First-principles data

ωB97M-V/C-PCM//B3LYP-D4 gives Si–N bond scission in Si(NH2)3-NHCH3, a molecular model of SiCN, via acidic hydrolysis with H3O⁺ in water (3 further explicit waters, etchant at 1 mol/L, associative path) (remark: this method missed its lab check; probably overstates the barrier, as another protonated group would leave first; ωB97M-V's Si-N barriers are far below those from measured etch rates) a Gibbs free energy barrier at 25 °C (largest rise from the reactants or any preceding minimum) of 38.8 kJ mol⁻¹ and a log10 of the Eyring rate constant per bond (s⁻¹) at 25 °C and 1 M etchant of 6.0.